Simulation summary

Crystal, Space group, Method, Mean interband ε2 from 800 to 2500 nm
MgPd6Te2, P-62m, r2SCAN, 38
Mg5Ge2Bi2, Cmce, r2SCAN, 27
La3Ni2Si3 (lanthanum nickel silicide), Cmcm, r2SCAN, 29
Ca2Ir intermetallic, I4/mcm, r2SCAN, 18